First-principles data

PBEsol gives CsRb2Na3Sb2 in R-3m an average electron effective mass of 0.10 m_0.

r2SCAN gives Tl2BiOF5 in I4mm (remark: doubtful: two programs disagree under PBEsol) an average electron effective mass of 2.91 m_0.

LDA gives PbCd2S2Te in No. 156 an average electron effective mass of 0.23 m_0.

WC gives CdMg2Ba3O6 in No. 5 an average electron effective mass of 0.41 m_0.

r2SCAN gives Ca3Sr3GeS8 in No. 166 an average electron effective mass of 0.37 m_0.

r2SCAN predicts that SnGeSe4 in P-42c has an average electron effective mass of 0.19 m_0.

PBEsol predicts that Zn2MgBeTe4 in No. 111 has an average electron effective mass of 0.15 m_0.

r2SCAN predicts that TiBaP2O8 in No. 164 (remark: doubtful) has an average electron effective mass of 1.29 m_0.

rSCAN gives Zn2HgSeTe2 in No. 44 an average electron effective mass of 0.07 m_0.

vdW-DF-C09 gives CdCu2GeS3Te in No. 8 (remark: doubtful: the gap is so narrow that the bands may be inverted) an average electron effective mass of 0.07 m_0.

PBEsol gives As2ZrO5 in No. 36 an average electron effective mass of 1.03 m_0.

PBEsol predicts that Al3Ga2NPAs3 in Cm has an average electron effective mass of 0.09 m_0.

rVV10 gives ordered In0.8Ga0.2P in No. 160 an average electron effective mass of 0.05 m_0.

r2SCAN predicts that Zn2GeTe4 in No. 121 has an average electron effective mass of 0.47 m_0.

vdW-DF-C09 predicts that AgLi4I5 in No. 160 has an average electron effective mass of 0.34 m_0.

LDA gives AuSr2O2Br in No. 166 an average electron effective mass of 0.61 m_0.